Relaxed structures from a DFT study of the reaction N-H* + Al2Me6 → N-Al2Me5* + CH4 (first ligand exchange) on β-Si3N4(0001) with 6.0 NH2 and 6.0 NH per nm²

They can include metastable forms, forms that only their symmetry keeps from distorting, and reference structures, such as a clean host or a free molecule. Many lattices were held, and may come from another functional. Learned potentials proposed many of the starting structures, and made any amorphous part.

A slab (2 Al, 6 C, 63 H, 69 N and 45 Si atoms), relaxed in r2SCAN+rVV10 with the first 60 atoms held:
185
Lattice="13.1581 0 0 -6.5791 11.3953 0 0 0 27.5" pbc="T T F"
H 10.907 0.976 6
H 6.859 1.361 6
H 1.971 1.461 6
H 4.328 4.775 6
H 0.28 5.159 6
H 8.55 5.26 6
H -2.251 8.573 6
H 6.859 8.958 6
H 1.971 9.058 6
H 4.546 1.866 6.36
H -0.657 2.727 6.36
H 9.268 3.005 6.359
H -2.033 5.664 6.36
H 5.922 6.525 6.36
H 2.69 6.803 6.359
H 4.546 9.463 6.36
H -0.657 10.323 6.36
H -3.89 10.602 6.359
N 8.772 0 7.197
Si 10.487 0.212 7.197
Si 7.731 1.378 7.197
Si 1.52 2.207 7.197
N -0.203 2.392 7.197
N 4.609 2.426 7.197
N 8.752 2.779 7.197
N 2.193 3.798 7.197
Si 3.908 4.011 7.197
Si 1.152 5.177 7.197
Si 8.099 6.006 7.197
N -1.97 6.225 7.197
N 6.376 6.19 7.197
N 2.173 6.577 7.197
N -4.386 7.597 7.197
Si -2.672 7.809 7.197
Si 7.731 8.975 7.197
Si 1.52 9.804 7.197
N -0.203 9.989 7.197
N 4.609 10.023 7.197
N -4.406 10.375 7.197
N 4.386 0 8.649
N 10.985 1.02 8.649
N 1.97 1.372 8.649
N 6.782 1.406 8.649
Si 5.059 1.591 8.649
Si -1.152 2.42 8.649
Si 9.251 3.586 8.649
N -2.193 3.798 8.649
N 4.406 4.818 8.649
N 0.203 5.205 8.649
N 8.549 5.171 8.649
Si -1.52 5.39 8.649
Si 5.427 6.218 8.649
Si 2.672 7.384 8.649
N 4.386 7.597 8.649
N -2.173 8.617 8.649
N 1.97 8.969 8.649
N 6.782 9.003 8.649
Si 5.059 9.188 8.649
Si -1.152 10.017 8.649
Si -3.908 11.183 8.649
N 8.772 -0.001 10.132
Si 10.493 0.2 10.099
Si 7.738 1.39 10.102
Si 1.506 2.207 10.102
N -0.219 2.393 10.095
N 4.616 2.413 10.094
N 8.759 2.792 10.094
N 2.192 3.799 10.132
Si 3.914 3.998 10.102
Si 1.159 5.189 10.101
Si 8.085 6.007 10.101
N -1.962 6.211 10.095
N 6.361 6.19 10.093
N 2.18 6.591 10.094
N -4.386 7.597 10.131
Si -2.665 7.798 10.102
Si 7.738 8.988 10.102
Si 1.505 9.804 10.102
N -0.22 9.989 10.095
N 4.618 10.01 10.093
N -4.399 10.39 10.095
N 4.385 -0.001 11.647
N 10.992 1.002 11.552
N 1.949 1.375 11.558
N 6.794 1.419 11.556
Si 5.075 1.586 11.556
Si -1.164 2.409 11.555
Si 9.244 3.601 11.556
N -2.194 3.799 11.648
N 4.414 4.8 11.555
N 0.214 5.22 11.558
N 8.53 5.174 11.554
Si -1.507 5.386 11.556
Si 5.416 6.207 11.553
Si 2.671 7.403 11.553
N 4.388 7.598 11.641
N -2.166 8.597 11.558
N 1.95 8.972 11.556
N 6.796 9.018 11.556
Si 5.077 9.184 11.554
Si -1.164 10.005 11.557
Si -3.913 11.197 11.558
N -0.155 2.43 12.937
N 4.561 2.45 12.937
N 8.754 2.722 12.936
N -2.02 6.245 12.943
N 6.418 6.221 12.936
N 2.189 6.522 12.934
N -0.159 10.019 12.939
N 4.557 10.046 12.934
N -4.403 10.32 12.94
Si 10.47 0.223 13.008
Si 7.721 1.364 13.021
Si 1.54 2.212 13.019
Si 3.903 4.024 13.018
Si 1.155 5.165 13.011
Si 8.111 6.006 13.017
Si -2.682 7.822 13.022
Si 7.725 8.958 13.019
Si 1.534 9.805 13.019
N 8.769 0 13.183
N 2.197 3.801 13.179
N 8.772 7.593 13.18
H 4.14 1.818 13.62
H 9.507 2.685 13.624
H -0.499 3.102 13.623
H -2.458 5.612 13.615
H 2.954 6.466 13.608
H 6.083 6.906 13.615
H 4.131 9.413 13.613
H -3.644 10.268 13.622
H -0.495 10.701 13.622
N 10.929 1.131 14.405
N 6.722 1.301 14.429
N 2.097 1.38 14.427
N 4.34 4.926 14.426
N 0.173 5.137 14.445
N 8.662 5.164 14.421
N -2.244 8.726 14.427
N 6.717 8.887 14.42
N 2.1 8.97 14.422
H 11.919 1.312 14.509
H 6.047 2.046 14.541
H -0.523 5.874 14.492
H 1.803 8.01 14.542
H -1.263 8.941 14.544
H 6.041 9.628 14.548
H 1.793 0.423 14.554
H 8.327 4.219 14.556
H 5.32 5.141 14.555
H 10.499 0.818 15.266
H 7.234 1.143 15.289
H 2.017 1.913 15.283
H 3.922 4.588 15.283
H 0.76 5.169 15.273
H 8.619 5.7 15.278
H -2.64 8.357 15.283
H 7.204 8.673 15.28
H 2.028 9.493 15.285
H -0.371 3.392 16.105
H -2.417 5.365 16.069
H -1.017 1.886 16.522
H 9.338 3.129 16.61
H -1.426 6.704 16.64
H 9.084 1.437 17.03
C -0.539 2.757 16.992
C -2.001 5.829 16.969
H 0.432 2.411 17.358
C 9.342 2.42 17.446
H -2.844 6.206 17.561
H 1.594 5.316 17.747
Al -0.866 4.595 17.982
H 8.517 2.696 18.112
Al 11.071 2.362 18.374
C 0.918 5.117 18.589
H 5.084 11.295 18.737
H 1.401 4.351 19.206
H 0.893 6.038 19.181
C 11.65 0.791 19.377
C -1.908 3.981 19.744
H -0.5 0.896 19.794
H -2.019 5.071 19.844
H 10.256 3.638 20.065
H 10.98 0.561 20.214
H -1.196 3.665 20.512

A slab (2 Al, 6 C, 63 H, 69 N and 45 Si atoms), relaxed in r2SCAN+rVV10 with the first 60 atoms held:
185
Lattice="13.1581 0 0 -6.5791 11.3953 0 0 0 27.5" pbc="T T F"
H 10.907 0.976 6
H 6.859 1.361 6
H 1.971 1.461 6
H 4.328 4.775 6
H 0.28 5.159 6
H 8.55 5.26 6
H -2.251 8.573 6
H 6.859 8.958 6
H 1.971 9.058 6
H 4.546 1.866 6.36
H -0.657 2.727 6.36
H 9.268 3.005 6.359
H -2.033 5.664 6.36
H 5.922 6.525 6.36
H 2.69 6.803 6.359
H 4.546 9.463 6.36
H -0.657 10.323 6.36
H -3.89 10.602 6.359
N 8.772 0 7.197
Si 10.487 0.212 7.197
Si 7.731 1.378 7.197
Si 1.52 2.207 7.197
N -0.203 2.392 7.197
N 4.609 2.426 7.197
N 8.752 2.779 7.197
N 2.193 3.798 7.197
Si 3.908 4.011 7.197
Si 1.152 5.177 7.197
Si 8.099 6.006 7.197
N -1.97 6.225 7.197
N 6.376 6.19 7.197
N 2.173 6.577 7.197
N -4.386 7.597 7.197
Si -2.672 7.809 7.197
Si 7.731 8.975 7.197
Si 1.52 9.804 7.197
N -0.203 9.989 7.197
N 4.609 10.023 7.197
N -4.406 10.375 7.197
N 4.386 0 8.649
N 10.985 1.02 8.649
N 1.97 1.372 8.649
N 6.782 1.406 8.649
Si 5.059 1.591 8.649
Si -1.152 2.42 8.649
Si 9.251 3.586 8.649
N -2.193 3.798 8.649
N 4.406 4.818 8.649
N 0.203 5.205 8.649
N 8.549 5.171 8.649
Si -1.52 5.39 8.649
Si 5.427 6.218 8.649
Si 2.672 7.384 8.649
N 4.386 7.597 8.649
N -2.173 8.617 8.649
N 1.97 8.969 8.649
N 6.782 9.003 8.649
Si 5.059 9.188 8.649
Si -1.152 10.017 8.649
Si -3.908 11.183 8.649
Si 10.492 0.201 10.104
Si 7.737 1.386 10.101
Si 1.513 2.207 10.101
N -0.216 2.398 10.101
N 4.619 2.413 10.095
N 8.757 2.79 10.093
N 2.194 3.8 10.125
Si 3.916 3.997 10.102
Si 1.161 5.188 10.093
Si 8.082 6.009 10.101
N -1.964 6.213 10.09
N 6.357 6.19 10.097
N 2.178 6.592 10.099
N -4.387 7.598 10.127
Si -2.668 7.8 10.099
Si 7.737 8.988 10.102
Si 1.506 9.804 10.103
N -0.217 9.988 10.094
N 4.617 10.01 10.097
N -4.4 10.389 10.095
N 2.193 11.394 10.128
N 1.978 1.384 11.549
Si 9.239 3.603 11.55
N 0.21 5.207 11.547
Si -1.515 5.382 11.544
N 10.979 1.007 11.561
N 6.795 1.42 11.554
Si 5.075 1.584 11.556
Si -1.166 2.408 11.557
N 10.957 3.799 11.64
N 4.407 4.798 11.557
N 8.531 5.177 11.553
Si 5.412 6.203 11.561
Si 2.661 7.402 11.564
N -2.165 8.598 11.551
N 1.951 8.974 11.559
N 6.793 9.011 11.555
Si 5.075 9.181 11.558
Si -1.159 10.003 11.556
Si -3.909 11.197 11.556
N -2.19 11.391 11.648
N 4.38 7.594 11.657
N -0.157 2.408 12.94
N 4.572 2.447 12.939
N 8.744 2.728 12.933
N -2.032 6.244 12.936
N 6.415 6.204 12.944
N -0.157 10.007 12.939
N 4.576 10.051 12.942
N -4.409 10.32 12.935
Si 10.466 0.214 13.019
Si 7.715 1.362 13.021
Si 1.538 2.191 13.022
Si 3.907 4.016 13.023
Si 1.173 5.14 12.981
Si 8.108 6.007 13.017
N 2.151 6.529 12.955
Si -2.689 7.834 13.014
Si 7.719 8.956 13.021
Si 1.537 9.805 13.026
N 8.765 0.005 13.159
N 2.194 3.785 13.162
N 8.771 7.593 13.165
H 4.164 1.817 13.63
H -2.54 5.621 13.571
H 2.911 6.481 13.637
H 6.079 6.882 13.631
H 4.161 9.419 13.629
H -3.652 10.271 13.621
H -0.504 10.675 13.629
H 9.434 2.814 13.673
H -0.718 2.174 13.761
H -0.615 5.898 14.159
H -0.435 4.308 14.33
N 6.732 1.293 14.432
N 2.088 1.375 14.427
N 4.321 4.914 14.426
N 0.096 5.184 14.4
N 8.69 5.182 14.423
N -2.251 8.733 14.415
N 6.728 8.859 14.428
N 2.123 9.004 14.429
N 10.986 1.044 14.457
H 1.829 0.407 14.561
H 6.067 2.036 14.594
H 8.302 4.274 14.637
H 5.291 5.135 14.6
H 1.832 8.063 14.646
H -1.27 8.934 14.553
H 6.058 9.597 14.589
H 11.783 0.634 14.933
H 10.27 1.19 15.158
H 7.203 1.019 15.284
H 2.026 1.899 15.29
H 3.829 4.67 15.275
H 8.73 5.757 15.257
H -2.669 8.39 15.271
H 7.232 8.654 15.282
H 2.181 9.57 15.266
H 0.183 0.228 16.026
H 2.808 6.469 15.994
H -0.234 2.888 16.286
Al 0.409 5.371 16.359
H -2.169 5.733 16.461
H 10.423 2.779 16.667
H -1.337 7.269 16.734
C 2.048 6.391 16.779
C -1.295 6.193 16.944
C 0.381 3.446 17.003
C 13.094 0.046 17.079
H 1.793 7.418 17.069
H 5.837 10.577 17.103
H 1.339 2.95 17.179
H 9.804 1.307 17.431
C 10.475 2.165 17.576
H 2.554 5.953 17.65
H -5.708 11.115 17.551
Al -0.842 1.59 18.047
H -0.137 3.616 17.959
H -1.447 6.084 18.025
H 10.036 2.767 18.38
C -0.311 1.776 19.927
H 0.776 1.738 20.061
H -0.661 2.709 20.382
H 12.431 0.96 20.532

A slab (2 Al, 6 C, 63 H, 69 N and 45 Si atoms), relaxed in r2SCAN+rVV10 with the first 60 atoms held:
185
Lattice="13.1581 0 0 -6.5791 11.3953 0 0 0 27.5" pbc="T T F"
H 10.907 0.976 6
H 6.859 1.361 6
H 1.971 1.461 6
H 4.328 4.775 6
H 0.28 5.159 6
H 8.55 5.26 6
H -2.251 8.573 6
H 6.859 8.958 6
H 1.971 9.058 6
H 4.546 1.866 6.36
H -0.657 2.727 6.36
H 9.268 3.005 6.359
H -2.033 5.664 6.36
H 5.922 6.525 6.36
H 2.69 6.803 6.359
H 4.546 9.463 6.36
H -0.657 10.323 6.36
H -3.89 10.602 6.359
N 8.772 0 7.197
Si 10.487 0.212 7.197
Si 7.731 1.378 7.197
Si 1.52 2.207 7.197
N -0.203 2.392 7.197
N 4.609 2.426 7.197
N 8.752 2.779 7.197
N 2.193 3.798 7.197
Si 3.908 4.011 7.197
Si 1.152 5.177 7.197
Si 8.099 6.006 7.197
N -1.97 6.225 7.197
N 6.376 6.19 7.197
N 2.173 6.577 7.197
N -4.386 7.597 7.197
Si -2.672 7.809 7.197
Si 7.731 8.975 7.197
Si 1.52 9.804 7.197
N -0.203 9.989 7.197
N 4.609 10.023 7.197
N -4.406 10.375 7.197
N 4.386 0 8.649
N 10.985 1.02 8.649
N 1.97 1.372 8.649
N 6.782 1.406 8.649
Si 5.059 1.591 8.649
Si -1.152 2.42 8.649
Si 9.251 3.586 8.649
N -2.193 3.798 8.649
N 4.406 4.818 8.649
N 0.203 5.205 8.649
N 8.549 5.171 8.649
Si -1.52 5.39 8.649
Si 5.427 6.218 8.649
Si 2.672 7.384 8.649
N 4.386 7.597 8.649
N -2.173 8.617 8.649
N 1.97 8.969 8.649
N 6.782 9.003 8.649
Si 5.059 9.188 8.649
Si -1.152 10.017 8.649
Si -3.908 11.183 8.649
Si 10.491 0.199 10.101
Si 7.737 1.386 10.102
Si 1.514 2.208 10.102
N -0.215 2.399 10.099
N 4.618 2.412 10.094
N 8.758 2.79 10.093
N 2.194 3.801 10.125
Si 3.916 3.997 10.1
Si 1.16 5.188 10.094
Si 8.082 6.01 10.1
N -1.962 6.215 10.091
N 6.357 6.191 10.096
N 2.176 6.593 10.101
N -4.387 7.599 10.127
Si -2.667 7.801 10.1
Si 7.736 8.988 10.103
Si 1.506 9.802 10.104
N -0.218 9.988 10.094
N 4.616 10.008 10.096
N -4.4 10.39 10.095
N 2.192 11.392 10.128
Si 9.24 3.604 11.549
N 0.211 5.208 11.55
Si -1.514 5.386 11.546
N 10.979 1.008 11.554
N 1.979 1.386 11.55
N 6.796 1.421 11.556
Si 5.076 1.584 11.556
Si -1.166 2.409 11.552
N 10.959 3.801 11.641
N 4.408 4.797 11.552
N 8.533 5.178 11.551
Si 5.411 6.203 11.558
Si 2.656 7.4 11.569
N -2.164 8.6 11.552
N 1.948 8.972 11.563
N 6.791 9.011 11.554
Si 5.073 9.178 11.557
Si -1.159 10.006 11.557
Si -3.909 11.199 11.556
N -2.19 11.392 11.647
N 4.376 7.591 11.657
N -0.156 2.405 12.933
N 4.574 2.448 12.94
N 8.75 2.728 12.933
N -2.032 6.248 12.939
N 6.419 6.214 12.935
N -0.155 10.016 12.94
N 4.573 10.051 12.938
N -4.414 10.327 12.936
Si 10.469 0.215 13.01
Si 7.717 1.366 13.025
Si 1.538 2.19 13.024
Si 3.911 4.019 13.021
Si 1.172 5.133 12.985
Si 8.11 6.011 13.013
N 2.147 6.527 12.967
Si -2.689 7.839 13.016
Si 7.718 8.961 13.022
Si 1.538 9.809 13.028
N 8.768 0.008 13.161
N 2.199 3.782 13.161
N 8.77 7.597 13.165
H 4.176 1.818 13.636
H -2.545 5.625 13.572
H 2.92 6.465 13.635
H 6.079 6.886 13.625
H 4.165 9.422 13.632
H -3.663 10.283 13.627
H -0.5 10.686 13.629
H 9.456 2.791 13.661
H -0.716 2.19 13.758
H -0.456 4.251 14.234
H -0.622 5.853 14.195
N 10.992 1.055 14.439
N 6.74 1.301 14.441
N 2.062 1.384 14.445
N 4.336 4.936 14.404
N 0.075 5.115 14.397
N 8.685 5.182 14.42
N -2.252 8.748 14.41
N 6.728 8.868 14.43
N 2.119 9.004 14.436
H -1.269 8.954 14.534
H 1.791 0.425 14.609
H 6.073 2.046 14.591
H 8.302 4.263 14.604
H 5.308 5.153 14.565
H 1.81 8.062 14.63
H 6.063 9.609 14.599
H 11.82 0.661 14.876
H 10.285 1.11 15.164
H 7.238 1.08 15.295
H 2.066 1.933 15.295
H 3.842 4.733 15.262
H 8.67 5.745 15.261
H -2.644 8.402 15.277
H 7.226 8.643 15.282
H 2.135 9.567 15.277
H -1.21 2.97 16.122
H 0.052 0.22 16.373
Al 0.297 5.121 16.381
H -0.463 7.614 16.532
H 9.45 2.465 16.581
H 2.773 5.974 16.577
H -1.862 6.54 16.563
H 2.712 4.21 16.775
H 5.252 10.577 16.75
C -0.587 3.365 16.931
C -0.827 6.652 16.916
H 9.177 0.759 16.971
C 2.174 5.147 16.975
H 0.219 2.68 17.214
C 5.919 11.344 17.165
C 9.602 1.699 17.354
H -1.179 3.691 17.794
Al 11.492 1.477 17.949
H 6.515 10.85 17.943
H -0.88 6.755 18.007
H 2.187 5.264 18.067
H 8.969 1.994 18.2
C 11.84 1.838 19.847
H -0.248 1.931 20.07
H 11.357 2.753 20.208
H 11.464 1.02 20.474

A slab (2 Al, 6 C, 63 H, 69 N and 45 Si atoms), relaxed in r2SCAN+rVV10 with the first 60 atoms held:
185
Lattice="13.1581 0 0 -6.5791 11.3953 0 0 0 27.5" pbc="T T F"
H 10.907 0.976 6
H 6.859 1.361 6
H 1.971 1.461 6
H 4.328 4.775 6
H 0.28 5.159 6
H 8.55 5.26 6
H -2.251 8.573 6
H 6.859 8.958 6
H 1.971 9.058 6
H 4.546 1.866 6.36
H -0.657 2.727 6.36
H 9.268 3.005 6.359
H -2.033 5.664 6.36
H 5.922 6.525 6.36
H 2.69 6.803 6.359
H 4.546 9.463 6.36
H -0.657 10.323 6.36
H -3.89 10.602 6.359
N 8.772 0 7.197
Si 10.487 0.212 7.197
Si 7.731 1.378 7.197
Si 1.52 2.207 7.197
N -0.203 2.392 7.197
N 4.609 2.426 7.197
N 8.752 2.779 7.197
N 2.193 3.798 7.197
Si 3.908 4.011 7.197
Si 1.152 5.177 7.197
Si 8.099 6.006 7.197
N -1.97 6.225 7.197
N 6.376 6.19 7.197
N 2.173 6.577 7.197
N -4.386 7.597 7.197
Si -2.672 7.809 7.197
Si 7.731 8.975 7.197
Si 1.52 9.804 7.197
N -0.203 9.989 7.197
N 4.609 10.023 7.197
N -4.406 10.375 7.197
N 4.386 0 8.649
N 10.985 1.02 8.649
N 1.97 1.372 8.649
N 6.782 1.406 8.649
Si 5.059 1.591 8.649
Si -1.152 2.42 8.649
Si 9.251 3.586 8.649
N -2.193 3.798 8.649
N 4.406 4.818 8.649
N 0.203 5.205 8.649
N 8.549 5.171 8.649
Si -1.52 5.39 8.649
Si 5.427 6.218 8.649
Si 2.672 7.384 8.649
N 4.386 7.597 8.649
N -2.173 8.617 8.649
N 1.97 8.969 8.649
N 6.782 9.003 8.649
Si 5.059 9.188 8.649
Si -1.152 10.017 8.649
Si -3.908 11.183 8.649
N 8.772 -0.001 10.132
Si 10.492 0.2 10.101
Si 7.738 1.39 10.102
Si 1.506 2.209 10.099
N -0.219 2.393 10.093
N 4.617 2.414 10.094
N 8.76 2.792 10.095
N 2.191 3.8 10.134
Si 3.913 3.999 10.102
Si 1.157 5.191 10.105
Si 8.084 6.007 10.102
N -1.962 6.211 10.093
N 6.359 6.189 10.096
N 2.181 6.591 10.095
N -4.386 7.597 10.133
Si -2.665 7.798 10.101
Si 7.737 8.987 10.102
Si 1.506 9.804 10.102
N -0.219 9.989 10.095
N 4.616 10.01 10.094
N -4.399 10.388 10.093
N 1.952 1.376 11.548
N 4.386 0.002 11.648
N 10.99 1.003 11.554
N 6.795 1.42 11.556
Si 5.075 1.589 11.555
Si -1.163 2.407 11.552
Si 9.245 3.601 11.557
N 4.409 4.802 11.557
N 0.217 5.221 11.561
N 8.529 5.174 11.556
Si -1.503 5.386 11.552
Si 5.415 6.207 11.557
Si 2.667 7.398 11.558
N 4.386 7.597 11.648
N -2.169 8.603 11.553
N 1.953 8.972 11.557
N 6.791 9.017 11.554
Si 5.073 9.185 11.556
Si -1.162 10.007 11.556
Si -3.912 11.198 11.554
N -2.192 3.798 11.653
N -0.15 2.414 12.932
N 4.565 2.454 12.937
N 8.753 2.724 12.939
N 6.418 6.214 12.942
N -2.044 6.254 12.927
N 2.181 6.518 12.938
N -0.156 10.016 12.937
N 4.563 10.051 12.939
N -4.406 10.318 12.933
Si 10.476 0.228 13.017
Si 7.722 1.363 13.02
Si 1.548 2.206 13.013
Si 3.899 4.026 13.021
Si 1.148 5.158 13.035
Si 8.112 6.008 13.018
Si -2.695 7.835 13.014
Si 7.715 8.962 13.019
Si 1.539 9.806 13.019
N 8.773 0.002 13.182
N 2.193 3.795 13.192
N 8.763 7.599 13.18
H 4.135 1.817 13.609
H 9.511 2.679 13.621
H -0.511 3.08 13.612
H -2.507 5.624 13.586
H 2.938 6.482 13.622
H 6.081 6.898 13.622
H 4.145 9.418 13.622
H -3.646 10.268 13.613
H -0.495 10.695 13.621
H -0.583 5.941 14.184
N 10.927 1.134 14.425
N 6.722 1.292 14.427
N 2.129 1.359 14.389
N 4.34 4.924 14.431
N 0.128 5.234 14.414
N 8.691 5.177 14.42
N -2.252 8.735 14.416
N 6.717 8.888 14.427
N 2.1 8.973 14.425
H 1.859 0.397 14.53
H 11.922 1.267 14.558
H 6.048 2.034 14.558
H 8.375 4.226 14.562
H 5.321 5.129 14.563
H 1.778 8.024 14.561
H -1.277 8.948 14.571
H 6.052 9.636 14.57
H 10.495 0.801 15.278
H 7.216 1.08 15.284
H 2.168 1.871 15.256
H 3.91 4.594 15.286
H 8.655 5.715 15.276
H -2.732 8.491 15.272
H 7.218 8.674 15.28
H 2.049 9.508 15.282
Al -0.158 4.733 16.087
H 2.165 6.166 16.186
H 0.285 2.268 16.379
H -5.137 10.744 16.417
H -1.896 6.552 16.546
C 0.664 3.144 16.923
H 1.757 3.138 16.916
H 2.804 0.253 17.089
C -1.55 5.662 17.082
H 5.066 11.307 17.124
H -2.419 5.008 17.223
C 2.187 6.535 17.215
H 1.506 7.38 17.314
C -4.721 11.157 17.343
H 3.205 6.853 17.438
H 11.249 1.495 17.803
H 1.901 5.749 17.917
C 11.81 0.57 17.985
H 0.309 3.161 17.961
H -4.456 10.3 17.978
H -1.229 5.974 18.082
Al 0.568 0.879 18.317
H 11.333 0.092 18.85
H 2.09 2.192 19.95
C 1.127 1.675 20.022
H 0.401 2.387 20.43
H 1.255 0.893 20.781

A slab (2 Al, 6 C, 63 H, 69 N and 45 Si atoms), relaxed in r2SCAN+rVV10 with the first 60 atoms held:
185
Lattice="13.1581 0 0 -6.5791 11.3953 0 0 0 27.5" pbc="T T F"
H 10.907 0.976 6
H 6.859 1.361 6
H 1.971 1.461 6
H 4.328 4.775 6
H 0.28 5.159 6
H 8.55 5.26 6
H -2.251 8.573 6
H 6.859 8.958 6
H 1.971 9.058 6
H 4.546 1.866 6.36
H -0.657 2.727 6.36
H 9.269 3.005 6.359
H -2.033 5.664 6.36
H 5.922 6.525 6.36
H 2.689 6.803 6.359
H 4.546 9.463 6.36
H -0.657 10.323 6.36
H -3.89 10.602 6.359
N 8.772 0 7.197
Si 10.487 0.212 7.197
Si 7.731 1.379 7.197
Si 1.52 2.207 7.197
N -0.203 2.392 7.197
N 4.609 2.426 7.197
N 8.752 2.779 7.197
N 2.193 3.798 7.197
Si 3.908 4.011 7.197
Si 1.152 5.177 7.197
Si 8.099 6.006 7.197
N -1.97 6.225 7.197
N 6.376 6.191 7.197
N 2.173 6.577 7.197
N -4.386 7.597 7.197
Si -2.672 7.809 7.197
Si 7.731 8.975 7.197
Si 1.52 9.804 7.197
N -0.203 9.989 7.197
N 4.609 10.023 7.197
N -4.406 10.375 7.197
N 4.386 0 8.649
N 10.985 1.02 8.649
N 1.97 1.372 8.649
N 6.783 1.406 8.649
Si 5.059 1.591 8.649
Si -1.152 2.42 8.649
Si 9.251 3.586 8.649
N -2.193 3.799 8.649
N 4.406 4.818 8.649
N 0.203 5.205 8.649
N 8.549 5.171 8.649
Si -1.52 5.389 8.649
Si 5.427 6.218 8.649
Si 2.672 7.384 8.649
N 4.386 7.597 8.649
N -2.173 8.617 8.649
N 1.97 8.969 8.649
N 6.782 9.003 8.649
Si 5.059 9.188 8.649
Si -1.152 10.017 8.649
Si -3.908 11.183 8.649
N 8.772 0.001 10.132
Si 10.494 0.2 10.101
Si 7.738 1.391 10.101
Si 1.506 2.207 10.101
N -0.218 2.392 10.093
N 4.617 2.411 10.096
N 8.759 2.793 10.094
N 2.193 3.798 10.132
Si 3.914 3.998 10.102
Si 1.159 5.189 10.102
Si 8.085 6.007 10.102
N -1.961 6.213 10.093
N 6.36 6.189 10.094
N 2.181 6.59 10.094
N -4.385 7.597 10.131
Si -2.664 7.797 10.1
Si 7.739 8.987 10.101
Si 1.506 9.805 10.1
N -0.219 9.99 10.094
N 4.617 10.01 10.093
N -4.398 10.39 10.095
N 10.993 1.003 11.553
N 1.95 1.375 11.558
N 6.795 1.422 11.558
Si 5.074 1.586 11.558
Si -1.164 2.411 11.552
Si 9.248 3.606 11.552
N -2.192 3.8 11.64
N 4.412 4.797 11.557
N 0.216 5.219 11.556
N 8.53 5.175 11.555
Si -1.503 5.386 11.554
Si 5.416 6.204 11.557
Si 2.668 7.399 11.555
N 4.387 7.595 11.647
N -2.166 8.599 11.554
N 1.954 8.973 11.553
N 6.795 9.017 11.553
Si 5.076 9.183 11.554
Si -1.162 10.004 11.556
Si -3.914 11.196 11.559
N -2.193 11.393 11.654
N -0.163 2.428 12.935
N 4.556 2.446 12.943
N 8.763 2.73 12.935
N -2.021 6.247 12.934
N 6.421 6.212 12.938
N 2.176 6.524 12.937
N -0.15 10.022 12.936
N 4.561 10.05 12.933
N -4.409 10.318 12.941
Si 10.483 0.229 13.017
Si 7.735 1.369 13.012
Si 1.529 2.214 13.015
Si 3.896 4.024 13.021
Si 1.143 5.164 13.021
Si 8.115 6.004 13.021
Si -2.686 7.818 13.013
Si 7.717 8.955 13.019
Si 1.547 9.81 13.015
N 8.778 0.005 13.178
N 2.191 3.799 13.183
N 8.769 7.596 13.18
H 4.127 1.813 13.619
H 9.523 2.681 13.615
H -0.5 3.111 13.615
H -2.439 5.613 13.617
H 2.936 6.475 13.618
H 6.083 6.897 13.616
H 4.135 9.417 13.611
H -3.643 10.257 13.613
H -0.48 10.716 13.607
N 10.919 1.131 14.424
N 6.743 1.314 14.43
N 2.067 1.368 14.427
N 4.337 4.925 14.426
N 0.142 5.097 14.427
N 8.682 5.182 14.43
N -2.227 8.721 14.411
N 6.701 8.876 14.409
N 2.12 8.981 14.416
H 1.709 0.426 14.534
H 6.056 2.055 14.517
H -1.236 8.913 14.494
H 6.021 9.61 14.549
H 11.898 1.348 14.557
H 8.378 4.23 14.578
H 5.316 5.138 14.56
H -0.524 5.846 14.559
H 1.818 8.027 14.561
H 10.491 0.808 15.282
H 7.279 1.222 15.286
H 1.967 1.897 15.285
H 3.899 4.616 15.284
H 0.639 4.895 15.285
H 8.64 5.727 15.281
H -2.593 8.352 15.28
H 7.143 8.595 15.274
H 2.088 9.517 15.274
H -2.892 11.126 15.816
H -1.217 11.167 15.782
H 0.161 8.529 16.257
H -4.386 8.892 16.385
C -2.047 11.343 16.485
H 4.532 1.029 16.66
H -1.065 7.851 17.317
C -0.24 8.57 17.276
H 7.988 0.337 17.44
C -4.103 8.851 17.444
H -3.444 7.985 17.566
H 1.432 0.915 17.694
Al -0.742 10.386 17.818
H 0.548 8.184 17.935
H 8.14 8.64 18.011
Al -3.302 10.563 17.975
C 7.222 0.312 18.226
H 6.834 1.331 18.329
C 2.137 0.666 18.497
H 2.7 1.577 18.725
H 7.75 0.075 19.156
H 1.528 0.436 19.379
C -1.945 10.262 19.587
H -1.117 9.612 19.906
H -2.806 9.722 20.009
H -1.85 11.196 20.147
